DFT results

RPBE//rev-vdW-DF2 gives cyclo[C(CH₃)(SiH₃)CHCHCHCH]* dissociating to (MeCp)* + SiH₃* on the silicon-terminated ZrSi₂(021) surface (axes c < a < b) an apparent activation energy relative to the gas-phase reactant of 0.94 eV.
optB88-vdW//rev-vdW-DF2 predicts that Mo(C₆H₆)₂(ads) → Mo(C₆H₆)(ads) + C₆H₆(ads) on O-covered Mo(110), initial O coverage 11.4 atoms nm⁻² (1.75 nm² cell) (remark: the same calculation in rev-vdW-DF2 missed its lab check on clean surfaces' barriers; the layer has a lower arrangement that the search missed; the path may rise further; only an estimate, as no saddle converged) has an apparent activation energy relative to the gas-phase reactant of -1.46 eV.
RPBE//rev-vdW-DF2 gives the reaction Ni(CH2CHCH2)(Cp)* → Ni(CH2CHCH2)* + (Cp)* on Ni-terminated δ-Ni2Si(100) (axes b < a < c) precovered with 3.8 Cl per nm² (1.05 nm² cell) (remark: the layer rearranges into a higher form than its reference, and a lower one may exist; close to its periodic image, so may depend on the cell's size; DFT didn't follow the whole path) an apparent activation energy relative to the gas-phase reactant of 0.58 eV and a change in transition-state energy from the clean surface, with both energies relative to the gas of 1.68 eV.
rev-vdW-DF2 gives the elementary step CH₃CH₂I* → C₂H₅* + I* on F-covered Ir(111) with 11.6 preadsorbed F atoms per nm² (1.03 nm² cell) (remark: this method missed its lab check on clean surfaces' barriers; any barrier to entering the layer is left out) an apparent activation energy relative to the gas-phase reactant of -1.95 eV.
r2SCAN+rVV10//rev-vdW-DF2 gives the reaction Rh(EtCp)(chd)* → Rh(EtCp)* + chd* on Rh(211) precovered with 7.9 NH per nm² (1.78 nm² cell, chd: 1,3-cyclohexadiene) (remark: the same calculation in rev-vdW-DF2 missed its lab check on clean surfaces' barriers; any barrier to entering the layer is left out; the slab's lower magnetic state isn't used) an apparent activation energy relative to the gas-phase reactant of -0.64 eV.
RPBE//rev-vdW-DF2 gives H loss from adsorbed Si₃H₈ to give SiH₃SiH₂SiH₂* and H* on the Co/Si termination of CoSi(100) after preadsorption of 3.4 CO/nm² (1.17 nm² cell) (remark: the top lies below the separated reactants or products) an apparent activation energy relative to the gas-phase reactant of -0.95 eV.
RPBE//rev-vdW-DF2 gives the reaction SiH3Cl* → SiH2Cl* + H* on Si-terminated C54-TiSi2(111) precovered with 5.9 I per nm² (1.36 nm² cell) (remark: the layer has a lower arrangement that the search missed; the saddle has no imaginary mode on a rigid slab; the surface itself rearranges; the layer rearranges into a higher form than its reference, and a lower one may exist; any barrier to entering the layer is left out) an apparent activation energy relative to the gas-phase reactant of 1.30 eV.
rev-vdW-DF2 gives the reaction SiI3OH* → SiI3* + OH* on Si-terminated Mo5Si3(110) (remark: this method missed its lab check; the path may rise further; only an estimate, as no saddle converged) an apparent activation energy relative to the gas-phase reactant of -0.83 eV.
RPBE//rev-vdW-DF2 gives Si₂Cl₆* ⟶ SiCl₂SiCl₃* + Cl* on a 7.8 nm⁻² Cl-precovered, Si-terminated NiSi₂(111) surface (1.15 nm² cell) (remark: the surface itself rearranges; the layer rearranges into a higher form than its reference, and a lower one may exist; the saddle is mainly another motion than the bond's breaking) an apparent activation energy relative to the gas-phase reactant of 4.72 eV and a change in transition-state energy from the clean surface, with both energies relative to the gas of 3.25 eV.
optB88-vdW//rev-vdW-DF2 predicts that the reaction AlCpCl2* → AlCpCl* + Cl* on Al-terminated NiAl(100) (remark: the same calculation in rev-vdW-DF2 missed its lab check) has an apparent activation energy relative to the gas-phase reactant of -3.05 eV.
r2SCAN+rVV10//rev-vdW-DF2 gives the reaction H2O* → OH* + H* on Ru(10-15) precovered with 1.8 (Cp) per nm² (1.69 nm² cell) (remark: the same calculation in rev-vdW-DF2 missed its lab check on clean surfaces' barriers; any barrier to entering the layer is left out) an apparent activation energy relative to the gas-phase reactant of -0.11 eV.
optB88-vdW//rev-vdW-DF2 gives Si₃H₈* → SiH₃SiHSiH₃* + H* on Br-precovered, Si-terminated tetragonal MoSi₂(112) (6.5 Br/nm²) (1.24 nm² cell) (remark: the same calculation in rev-vdW-DF2 missed its lab check on clean surfaces' barriers; the layer has a lower arrangement that the search missed; the surface itself rearranges; the layer rearranges into a higher form than its reference, and a lower one may exist) an apparent activation energy relative to the gas-phase reactant of 0.70 eV and a change in transition-state energy from the clean surface, with both energies relative to the gas of 0.88 eV.
optB88-vdW//rev-vdW-DF2 predicts that the reaction RhCl₃* → RhCl₂* + Cl* on Si-terminated MnP-type RhSi(011) (axes b < a < c) precovered with 15.2 H per nm² (1.58 nm² cell) (remark: the same calculation in rev-vdW-DF2 missed its lab check on clean surfaces' barriers; the saddle has no imaginary mode on a rigid slab) has an apparent activation energy relative to the gas-phase reactant of -2.78 eV and a change in transition-state energy from the clean surface, with both energies relative to the gas of 1.66 eV.
RPBE//rev-vdW-DF2 gives the Al(CH₃)₃* → Al(CH₃)₂* + CH₃* step on Al-terminated RuAl(100) already holding 11.2 CO* per nm² (1.07 nm² cell) (remark: the surface itself rearranges; the layer rearranges into a higher form than its reference, and a lower one may exist; the path may rise further; only an estimate, as no saddle converged) an apparent activation energy relative to the gas-phase reactant of 6.82 eV.
rev-vdW-DF2 gives Si₃H₈* dissociation to SiH₃SiHSiH₃* + H* on the Ru/Si termination of CsCl-type RuSi(110), O-precovered at 12.3 nm⁻² (0.97 nm² cell) (remark: this method missed its lab check on clean surfaces' barriers; the layer has a lower arrangement that the search missed; the barrier may be too high, as the path starts above the reactants' lowest state; the surface itself rearranges; counts from the reactant's rearranged layer; the top may be too high, as its layer is in a higher form than the reactant's; the search may have missed a lower arrangement of the layer; may include a further rebuilding of the surface; a lower path, on which other bonds change too, may exist; any barrier to entering the layer is left out) an apparent activation energy relative to the gas-phase reactant of 0.07 eV.
RPBE//rev-vdW-DF2 gives the reaction Sc(Me-amd)3* → Sc(CH3NC(CH3)NCH2)(Me-amd)2* + H* on Al/Sc-terminated Al3Sc(111) precovered with 2.5 CH3CH(CH2)CH3 per nm² (2.03 nm² cell, Me-amd: N,N'-dimethylacetamidinate) an apparent activation energy relative to the gas-phase reactant of 3.59 eV and a change in transition-state energy from the clean surface, with both energies relative to the gas of 2.18 eV.
r2SCAN+rVV10//rev-vdW-DF2 gives SiI₃N(CH₃)₂* → N(CH₃)₂* + SiI₃* on the Sc/Si-terminated ScSi(010) surface (lattice parameters c < a < b) (remark: the same calculation in rev-vdW-DF2 missed its lab check; it probably has a faster way to split; only an estimate, as no saddle converged; a reactant or product has no intact minimum) an apparent activation energy relative to the gas-phase reactant of -1.22 eV.
r2SCAN+rVV10//rev-vdW-DF2 gives the reaction AlCl3* → AlCl2* + Cl* on Al-terminated θ-CuAl2(001) precovered with 2.2 acac per nm² (1.83 nm² cell, acac: acetylacetonate) (remark: the same calculation in rev-vdW-DF2 missed its lab check on clean surfaces' barriers; the saddle has no imaginary mode on a rigid slab; the surface itself rearranges; counts from the reactant's rearranged layer; the top may be too high, as its layer is in a higher form than the reactant's) an apparent activation energy relative to the gas-phase reactant of -1.43 eV.
r2SCAN+rVV10//rev-vdW-DF2 predicts that the reaction H2* → 2 H* on Al-terminated γ-TiAl(110) precovered with 11.0 Cl per nm² (1.37 nm² cell) (remark: the same calculation in rev-vdW-DF2 missed its lab check on clean surfaces' barriers; the layer has a lower arrangement that the search missed; the barrier may be too high, as the path starts above the reactants' lowest state; the surface itself rearranges; counts from the reactant's rearranged layer; the top may be too high, as its layer is in a higher form than the reactant's; may include a further rebuilding of the surface; the layer is metastable; the saddle is mainly another motion than the bond's breaking; the slab's lower magnetic state isn't used) has an apparent activation energy relative to the gas-phase reactant of 1.54 eV.
RPBE//rev-vdW-DF2 predicts that the decomposition of adsorbed WO₂Cl₂ to adsorbed WO₂Cl and adsorbed Cl on silicon-terminated tetragonal WSi₂(112) with 8.0 preadsorbed chlorine atoms per square nanometer (1.24 nm² cell) (remark: the layer has a lower arrangement that the search missed; the saddle has no imaginary mode on a rigid slab; the surface itself rearranges; the layer rearranges into a higher form than its reference, and a lower one may exist; may include a further rebuilding of the surface) has an apparent activation energy relative to the gas-phase reactant of 2.35 eV and a change in transition-state energy from the clean surface, with both energies relative to the gas of 3.33 eV.
optB88-vdW//rev-vdW-DF2 predicts that the Al(C₂H₅)₃* → Al(C₂H₅)₂* + C₂H₅* step on Al-terminated Al₃Ti(110) already holding 2.9 N(CH₃)₂* per nm² (1.4 nm² cell) (remark: the same calculation in rev-vdW-DF2 missed its lab check on clean surfaces' barriers; any barrier to entering the layer is left out) has an apparent activation energy relative to the gas-phase reactant of -0.47 eV.
RPBE//rev-vdW-DF2 predicts that the reaction Pt(MeCp)(CH3)3* → Pt(MeCp)(CH3)2* + CH3* on Pt(111) (remark: only an estimate, as no saddle converged) has an apparent activation energy relative to the gas-phase reactant of 0.58 eV.